Simulation summary

compound, space group, theory, G_H [GPa], Hill Young's modulus E_H [GPa], C11 [GPa], C12 [GPa], C13 [GPa], C33 [GPa]
tetragonal Co2PdFe9, P4/mmm, SevenNet-0 (machine-learned potential), 34.45, 98.64, 321.4, 157.9, 238.2, 254.6